Simulation summary

formula; system; method; remark; stable charge state at the VBM of amorphous InGaZnO4 [e]; stable defect charge for the Fermi level at the bottom of the conduction band of amorphous InGaZnO4 [e]
O vacancy in the vicinity of the a-InGaZnO4/a-SiO2 interface (model no. 2); 3.2 Å into the amorphous InGaZnO4 from interface 1; DFT-HSE06; "one site in one model; shallow levels aren't counted; a nearby site is lower; a lower state of another sort isn't counted; a lower structure may be missing"; 2; 0.00